1. BaAl<sub>2</sub>ZrO<sub>6</sub> [R32], at 6 GPa: PBE lattice parameter a 5.347 angstrom, unit-cell edge length c 13.12 angstrom, density ρ 5.806 g/cm³, average distance from each atom to its closest neighbor 1.996 angstrom, distance from zirconium to the closest atom in its first coordination shell 2.072 angstrom, distance from zirconium to the furthest atom in its first coordination sphere 2.072 angstrom